Computed values

CsScSe₂ in #166, temperature: 600, doping: 21 by r2SCAN -> inertial (conductivity) effective mass at 10²¹ electrons/cm³ and 600 K 0.77 m_e, electron complexity factor at 600 K and n = 10²¹ cm⁻³ 3.0, (S²σ)_max for electron doping (CRTA, τ = 10 fs, T = 600 K) 33.5 μW/(cm K²), best-axis power factor S²σ at optimal electron doping at 600 K for a relaxation time of 10 fs 40.8 μW/(cm K²), peak σS² along the most favorable axis relative to σS² along the least favorable axis at equal n-type doping (600 K) 2.3, conductivity mass for p-type doping of 10²¹ cm⁻³ at 600 K 1.05 m_e